Calculated properties

* diamond cubic Si (No. 227), W_{Si} center, charge -1, spin 1/2, about D2d symmetry, nucleus: Si with 3 Si at 2.35 to 2.36 Å and 1 W at 2.41 Å, 2.41 Å from the atom with the most spin, mean of 4 alike: DD-PBE0 on HSE06 geometries spin density integrated over the atom's Voronoi cell 0.020 electrons